We ran DFT (r2SCAN) on BaCoGe (C2/m, #12) and found that its volume is 25.9 Å³/atom.
We ran DFT (r2SCAN) on Sr2Pd4GaSb3 (P-4m2) and found that its interband ε2 (0.5 eV) is 54, its interband ε2 (0.75 eV) is 35, its interband ε2 (1 eV) is 22, its interband ε2 (1.25 eV) is 18, its interband ε2 (1.5 eV) is 17 and its interband ε2 (2 eV) is 9.3.
We ran r2SCAN+rVV10 on CdMnAl4Se8 (P-4, #81) and found that its hole mass (in the ab plane) is 3.3 m_e and its hole mass (along c) is 2.1 m_e.
We ran r2SCAN shifted to the HSE06 gap on Cm6WO12 (R-3) and found that its onset of direct absorption at 1 per μm is 3.48 eV, its calculated onset above band gap is 0.12 eV, its onset of direct absorption at 10 per μm is 4.08 eV, its direct absorption at 589 nm is 0.00 per μm and its efficiency of an ideal solar cell 0.5 μm thick by direct absorption is 1.3 %.
As measured, MnPtSb (F-43m) has a saturation magnetisation of 0.691 T (bulk value, approximate). When C1b MnPtSb is calculated with r2SCAN + spin-orbit coupling, the spin magnetisation is 0.80 T.
When Na2CeCoF8 (P2/m, #10) is calculated with r2SCAN+U, the magnetic moment is 0.00 μB/atom.
When NiCu4Ga (C2/m, #12) is calculated with DFT (r2SCAN), the absorption of a small sphere in water (400 to 700 nm) is 21 μm²/μm³ and the absorption of a small sphere in water (700 to 1350 nm) is 4.1 μm²/μm³.
We ran DFT (r2SCAN) on Sr5Ga5Si (P-6m2, #187) and found that its colour CIELAB (L*) is 78, its colour CIELAB (a*) is 1, its colour CIELAB (b*) is -1 and its colour CIELAB (C*) is 2.
When Cu3ScTe4 (P-43m, #215) is calculated with r2SCAN+rVV10, the absorption of a small sphere in water (400 to 700 nm) is 5.8 μm²/μm³ and the absorption of a small sphere in water (700 to 1350 nm) is 21 μm²/μm³.
We ran DFT (r2SCAN) on ZnGa15 (P-6m2) and found that its colour CIELAB (L*) is 95, its colour CIELAB (a*) is -1, its colour CIELAB (b*) is -1 and its colour CIELAB (C*) is 1.
When SrNi2Ga9 (P6/mmm, #191) is calculated with DFT (r2SCAN), the mean Bader charge (Sr) is 1.39 e, the mean Bader charge (Ni) is -0.64 e and the mean Bader charge (Ga) is -0.01 e.
When BaBiO2Cl (Cmcm, #63) is calculated with DFT (r2SCAN), the quadrupole coupling size (Bi) is 430 MHz, the highest NQR line (Bi) is 70.8 MHz, the field gradient Vzz (O) is 6.02 ×10²¹ V/m², the field gradient's asymmetry (O) is 0.78, the quadrupole coupling size (O) is 3.72 MHz and the highest NQR line (O) is 1.02 MHz.